Calculated properties

SiMe3Cl adsorbed on hydroxylated tetragonal SrTiO3(001), SrO-ended, with 3.3 OH that bridge two Sr and 3.3 lattice OH per nm², undissociated, 0.83 molecules/nm² / rev-vdW-DF2//r2SCAN+rVV10 (remark: not checked against measurements; the real surface's reconstruction is left out; the surface is metastable, as it has a lower form; at best metastable, as a reacted form is lower in r2SCAN+rVV10) / Ead (negative values indicate attraction to the surface) -0.48 eV